Compound, Space group, Functional, Remark, "E_mix (ref. HfNbN2 and ZrNbN2, both P-6m2) [meV atom⁻¹]"
ordered Hf0.5Zr0.5NbN2, Pmm2, SCAN, doubtful: it includes the strain energy of another functional's geometry, 0.621
ordered Hf0.75Zr0.25NbN2, P-6m2, GGA-PBE, doubtful: it includes the strain energy of another functional's geometry, 0.385